Calculated properties

cyclo[C(CH(CH<sub>2</sub>)(CH<sub>3</sub>))CHCHC(CH<sub>3</sub>)CHCH]* on Ru(10-15) by optB88-vdW//rev-vdW-DF2 (remark: the same calculation in rev-vdW-DF2 missed its lab check) => ΔE<sub>f</sub> [CH<sub>4</sub>(g)/H<sub>2</sub>(g) reference] 6.02 eV
single N-for-O substitution in an amorphous InGaZnO<sub>4</sub> model obtained by cooling at 3 K ps⁻¹, O site, d(Ga–O) = 1.89, 1.89, 1.92 Å in the defect-free cell, E<sub>F</sub> = E<sub>CBM</sub>, chemical potentials from ½N<sub>2</sub> and ½O<sub>2</sub> by r²SCAN (remark: a learned potential made the glass; not checked against measurements, and a related check on crystals missed; a single hole may be bound too weakly; one site in one model; includes a lasting rearrangement of the glass) => charged-state formation energy (q = 0) 4.51 eV
C(CH<sub>2</sub>CH<sub>3</sub>)CH<sub>2</sub>CH<sub>2</sub>CH<sub>2</sub>CHCH ring adsorbed on Mo(110) by optB88-vdW//rev-vdW-DF2 (remark: the same calculation in rev-vdW-DF2 missed its lab check) => ΔE<sub>f</sub> [CH<sub>4</sub>(g)/H<sub>2</sub>(g) reference] 5.02 eV
cyclo[CH2CH2CHCHCH] adsorbed on Rh(211) by r2SCAN+rVV10//rev-vdW-DF2 (remark: the same calculation in rev-vdW-DF2 missed its lab check; the slab's lower magnetic state isn't used) => ΔE<sub>f</sub> [CH<sub>4</sub>(g)/H<sub>2</sub>(g) reference] 3.48 eV
CCHCHCHC(C)O/Ir(211) by r2SCAN+rVV10//rev-vdW-DF2 (remark: the same calculation in rev-vdW-DF2 missed its lab check) => formation energy referenced to gas-phase CH<sub>4</sub>, H<sub>2</sub>O and H<sub>2</sub> 6.62 eV
nitrogen incorporated in place of oxygen in an amorphous Ga-Zn-O network (Ga-to-Zn ratio of 1 to 1), O site originally coordinated by Ga (1.83 Å) and three Zn (1.97, 2.07, 2.31 Å), E<sub>F</sub> at the CBM, referenced to ½N<sub>2</sub> and ½O<sub>2</sub> by r²SCAN (remark: a learned potential made the glass; not checked against measurements, and a related check on crystals missed; a single hole may be bound too weakly; one site in one model) => charged-state formation energy (q = 0) 4.60 eV
amorphous gallium zinc oxide (Ga:Zn = 5:1 in atomic ratio) with interstitial chlorine, vs. ½Cl<sub>2</sub>, Fermi level set to the CB edge, relaxed site structure for q = -1: twofold-coordinated chloride, r(Cl–Ga) = 2.34 Å and 2.42 Å by r²SCAN (remark: a learned potential made the glass; not checked against measurements; one site in one model) => charged-state formation energy (q = -1) -1.10 eV
CH<sub>2</sub>C adsorbed on the Si-terminated (10-11) surface of hexagonal MoSi<sub>2</sub> by RPBE//rev-vdW-DF2 (remark: the same calculation in rev-vdW-DF2 missed its lab check) => ΔE<sub>f</sub> [CH<sub>4</sub>(g)/H<sub>2</sub>(g) reference] 2.62 eV
CH<sub>3</sub>C(CH)CH<sub>3</sub>(ads) on TaSi<sub>2</sub>(10-12) with Si termination by rev-vdW-DF2 (remark: this method missed its lab check) => ΔE<sub>f</sub> [CH<sub>4</sub>(g)/H<sub>2</sub>(g) reference] 2.56 eV
Ru(CH3NC(CH3)NCH2)(Me-amd)(CO)2 adsorbed on Al-terminated RuAl(100), Me-amd: N,N'-dimethylacetamidinate by optB88-vdW//rev-vdW-DF2 (remark: the same calculation in rev-vdW-DF2 missed its lab check; some starts fell apart, so it may be short-lived) => formation energy w.r.t. Ru(s) + CH<sub>4</sub>(g) + NH<sub>3</sub>(g) + H<sub>2</sub>O(g) + H<sub>2</sub>(g) 8.53 eV
SiFI2 adsorbed on Si-terminated C49-TiSi2(021) (axes a < c < b) by optB88-vdW//rev-vdW-DF2 (remark: the same calculation in rev-vdW-DF2 missed its lab check; some starts fell apart, so it may be short-lived) => E<sub>form</sub> using HF, SiH<sub>4</sub>, HI and H<sub>2</sub> gases as references -3.65 eV
Ti(N(CH3)2)2(C2H4)Cl adsorbed on Al-terminated γ-TiAl(110) by optB88-vdW//rev-vdW-DF2 (remark: the same calculation in rev-vdW-DF2 missed its lab check) => formation energy w.r.t. Ti(s) + CH<sub>4</sub>(g) + NH<sub>3</sub>(g) + HCl(g) + H<sub>2</sub>(g) 0.96 eV
Ni(PF<sub>3</sub>)<sub>3</sub>* on Ni/Si-terminated NiSi(111) by RPBE//rev-vdW-DF2 (remark: the same calculation in rev-vdW-DF2 missed its lab check) => E<sub>f</sub> (vs. Ni(s), HF(g), PH<sub>3</sub>(g), H<sub>2</sub>(g)) -4.40 eV
one added water molecule (whole or as two hydroxyls) in amorphous In-Zn oxide (In:Zn = 1:1), at a site beside a void where it rests at charge 0 as two hydroxyls, with O bonded to Zn at 1.95 Å, Zn at 2.12 Å, In at 2.15 Å, and O bonded to Zn at 2.01 Å, Zn at 2.14 Å, Zn at 2.23 Å, Fermi level at the conduction band minimum, against water vapour by HISS (remark: a learned potential made the glass; not checked against measurements, and a related check on crystals missed; without dispersion; one site in one model; includes a lasting rearrangement of the glass) => charged-state formation energy (q = 0) -0.53 eV
amorphous indium gallium oxide (In:Ga = 1:2 in atomic ratio) with interstitial oxygen, where, in charge state 0, a peroxide bond joins an O with 1.91 and 1.94 Å bonds to Ga and an O with 1.99 and 2.03 Å bonds to Ga, E<sub>F</sub> at the conduction band bottom, referenced to half the energy of O<sub>2</sub> by DD-PBE0 (remark: a learned potential made the glass; not checked against measurements, and a related check on crystals missed; a single hole may be bound too weakly; one site in one model) => charged-state formation energy (q = -1) 0.10 eV